Calculated properties

When a neutral Ta vacancy defect (Vac_Ta) in trigonal TiTa2Ru6Al3 [P-3m1] (36 atoms per supercell, pure elements as reference) is calculated with HSE06 (remark: doubtful: it includes the strain energy of another functional's geometry), the ΔEf is 6.84 eV. When a neutral Se vacancy defect (Va_Se) (site 1 of 4) in monoclinic MoVS2Se2 [Pm] (24 atoms per supercell, pure elements as reference) is calculated with HSE06+D3(BJ) (remark: doubtful: it includes the strain energy of another functional's geometry), the ΔEf is 2.57 eV. We ran LDA on a neutral Ga-on-In antisite defect (Ga_In) (site 4 of 7) in monoclinic In7GaP7Sb [Cm] (32 atoms per supercell, pure elements as reference) (remark: doubtful: it includes the strain energy of another functional's geometry) and found that its ΔEf is -0.28 eV. We ran r2SCAN on a neutral Zn vacancy defect (Vac_Zn) in cubic MoZn3 [Pm-3m] (supercell size: 32 atoms, chemical potential limit: Zn-rich) (remark: doubtful) and found that its ΔEf is 1.81 eV. We ran MACE-MPA-0 (machine-learned potential) on a neutral Nb vacancy defect (Vac_Nb) in tetragonal Ba2BiNbO6 [I4/m] (40 atoms per supercell, pure elements as reference) and found that its ΔEf is 10.18 eV. When a neutral As vacancy defect (Vac_As) (site 2 of 3) in monoclinic Al8P2As3Sb3 [Cm] (32 atoms per supercell, pure elements as reference) is calculated with vdW-DF2 (remark: doubtful: it includes the strain energy of another functional's geometry), the ΔEf is 3.16 eV. When the neutral Ti self-interstitial (Ti_i) in tetragonal HfTiNi2Ge4 [P4mm] (32 atoms per supercell, pure elements as reference) is calculated with optB88-vdW (remark: doubtful: it includes the strain energy of another functional's geometry), the ΔEf is 1.59 eV. We ran r2SCAN on a neutral S vacancy defect (Vac_S) (site 1 of 2) in orthorhombic Pb3SnS2Se2 [Pmm2] (32 atoms per supercell, pure elements as reference) and found that its ΔEf is 2.24 eV. When a neutral Ba vacancy defect (Vac_Ba) (site 1 of 2) in tetragonal Ba3CaSe4 [P4/mmm] (32 atoms per supercell, pure elements as reference) is calculated with HSE06 (remark: doubtful: it includes the strain energy of another functional's geometry), the ΔEf is 7.66 eV. When a neutral Te vacancy defect (Vac_Te) in tetragonal Hg4ZnSeTe4 [I-4] (30 atoms per supercell, pure elements as reference) is calculated with HSE06 (remark: doubtful: it includes the strain energy of another functional's geometry), the ΔEf is 1.64 eV. When a neutral Hf vacancy defect (Vac_Hf) in orthorhombic La2HfO5 [Cmcm] (48 atoms per supercell, pure elements as reference) is calculated with HSE06 (remark: doubtful: it includes the strain energy of another functional's geometry), the ΔEf is 17.95 eV. When a neutral S vacancy defect (Vac_S) (site 1 of 2) in a sheet of ZrS2Br2 (30 atoms per supercell, pure elements as reference) is calculated with HSE06, the ΔEf is 0.29 eV.